Computed values

reconstructed a-Al2O3 surface with F, one impact of a neutral 50 eV Ar atom, normal incidence, aimed at a point 0.1 Å from the middle of the widest gap between the top atoms, trajectory passing 0.39 Å from Al 1.4 Å below the top and 1.55 Å from O 0.9 Å below the top, slab at 0 K; r2SCAN molecular dynamics (remark: the slab is thin for this impact; one trajectory, not a mean; a learned potential made the glass); Ar projectile depth at deepest penetration (from the topmost host atom, positive downward) 0.57 angstrom
amorphous Ga-Zn oxide (Ga:Zn = 1:5), O atom (bonded to 4 Zn; to 5 Zn without the defect; 2.20 Å from the defect) at an O vacancy holding two H (charge +2; as one H on metal and a hydroxyl; the missing O was bonded to 1 Ga and 3 Zn; nearest metals Ga at 1.7 Å, Zn at 2.1 Å, Zn at 2.1 Å, Zn at 2.3 Å and Zn at 3.4 Å); r2SCAN (remark: not checked against measurements; a learned potential made the glass; without the cell's charged background, about 0.2 eV higher per unit of positive charge; with the core hole its sign may differ); initial-state O 1s core-level binding energy shift relative to the O average in the defect-free film -0.31 eV; O 1s binding energy shift without final-state effects, relative to the same atom in the absence of the defect 0.19 eV